Computed values

compound; symmetry; system; theory; remark; result
TaWTe4; P-6m2; Br substituting for Te (next to 3 W), under -3% of biaxial strain in the (0001) plane, 25% Br; rev-vdW-DF2; doubtful; DOS within ~0.4 eV of E_F 0.903 states/eV per atom
HfMoSi₂C₄; P3m1; -; DFT-PBEsol; -; DOS within ~0.4 eV of E_F 0.284 states/eV per atom
PdSe₂; Pbca; neutral Se vacancy defect, 24-atom cell; r2SCAN+rVV10; -; DOS within ~0.4 eV of E_F 0.570 states/eV per atom
Si₃CGe₂; Imm2; Ga dopant on a Si site (next to 2 C), under +1.6% of biaxial strain in the (001) plane (on the ordered crystal's own axes), 6.67% Ga; DFT-PBEsol; -; DOS within ~0.4 eV of E_F 0.095 states/eV per atom
Fe₂CoNi; P4/mmm; Cu dopant on a Co site, 25% Cu; DFT-r2SCAN; -; "DOS within ~0.4 eV of E_F 0.878 states/eV per atom; spin polarization near E_F -68.57 %; total spin magnetic moment of the cell 32.52 μ_B; maximum site-projected spin moment 3.063 μ_B"
Al₂CS; R-3m; neutral antisite S on the Al sublattice, 28-atom cell; WC; -; DOS within ~0.4 eV of E_F 0.093 states/eV per atom
NiAl₃; P-6m2; -; DFT-r2SCAN; -; DOS within ~0.4 eV of E_F 0.405 states/eV per atom
ordered TiS₀.₅Se₀.₇₅Te₀.₇₅; P3m1; -; rVV10; -; DOS within ~0.4 eV of E_F 0.721 states/eV per atom